{"compound": "Al2SSe", "space_group": "P-6m2, no. 187", "system": "neutral Vac_{Al} center (next to 1 Al and 3 Se), 32-atom cell", "method": "PBE+D3(BJ)", "remark": "doubtful: the moment doesn't fit the electron count, so bands are partly filled on this k-mesh", "net spin moment of the cell [μB]": 0.556, "largest spin moment on one atom [μB]": 0.031}
{"compound": "TiSb2 (titanium diantimonide)", "space_group": "I4/mcm, no. 140", "system": "neutral Ti_{i} center, 24-atom cell", "method": "r2SCAN meta-GGA", "largest shift of a host atom [Å]": 0.627}
{"compound": "layered hexagonal aluminium nitride", "system": "(11-20) slab, 6.6 Å film", "method": "r²SCAN+D3(BJ)", "surface energy [J/m2]": 2.51}
{"compound": "potassium rubidium mercury oxide KRb3Hg2O4", "space_group": "Amm2, no. 38", "method": "DFT (PBE)", "volume [Å³/atom]": 25.1}
{"compound": "hafnium tantalum carbide HfTaC2", "space_group": "R-3m, no. 166", "method": "WC", "density of states within about 0.4 eV of the Fermi level [states/eV per atom]": 0.265}
{"compound": "GeSb2SeTe3", "space_group": "R3m, no. 160", "system": "ultrathin sheet, 2 layers", "method": "DFT-LDA", "remark": "doubtful", "work function [eV]": 5.23}
{"compound": "AsSbSnZn", "space_group": "R3m, no. 160", "system": "(11-20) slab, 4.3 Å film", "method": "PW91", "electron affinity [eV]": 4.14}
{"compound": "HfSSe", "system": "neutral Vac_{Se} center (site 1 of 3) in a sheet, 27-atom cell", "method": "DFT (PBEsol)", "work function [eV]": 4.98}
{"compound": "copper indium gallium oxide Cu2InGaO4", "space_group": "P-3m1, no. 164", "system": "(11-20) slab, 6.3 Å film", "method": "DFT-LDA", "theoretical band gap [eV]": 0.46}
{"compound": "tungsten niobium oxide WNbO4", "space_group": "Cmmm, no. 65", "method": "DFT (PBEsol)", "lattice constant a [Å]": 6.988, "lattice constant b [Å]": 7.040, "lattice constant c [Å]": 2.765, "density [g/cm³]": 8.321, "mean distance to the nearest neighbour [Å]": 1.992, "shortest distance between two atoms [Å]": 1.955}
{"compound": "MgHg2Zn3O6", "space_group": "C2", "system": "(100) surface, 15.2 Å film", "method": "DFT (PBE)", "electron affinity [eV]": 5.34}
{"compound": "indium gallium sulfide InGaS3", "space_group": "C2/m, no. 12", "system": "(110) slab, 11.0 Å film", "method": "WC", "electron affinity [eV]": 5.33}
{"compound": "intermetallic CoCu4", "space_group": "C2/m, no. 12", "system": "(100) slab, 3.7 Å film", "method": "DFT (PBEsol)", "theoretical band gap [eV]": 0.00}
{"compound": "open-framework elemental silicon (Si24)", "space_group": "Cmcm, no. 63", "system": "neutral Vac_{Si} center (site 2 of 3), 60-atom cell", "method": "SCC-DFTB (tight binding)", "net spin moment of the cell [μB]": 0.000, "largest spin moment on one atom [μB]": 0.000}
{"compound": "magnesium zinc telluride MgZn3Te4", "space_group": "P-43m, no. 215", "system": "Ga_{Zn} center, 8.33% Ga", "method": "DFT (PBE)", "lattice constant a [Å]": 6.294, "mean distance from the doped site to its 4 nearest neighbours [Å]": 2.812, "change in volume per atom [%]": 1.399}
{"compound": "Sb2SeTe2", "space_group": "P1, no. 1", "system": "neutral Vac_{Te} center (site 2 of 4), 30-atom cell, from the pure elements", "method": "PBE+D3(BJ)", "formation energy [eV]": 1.62}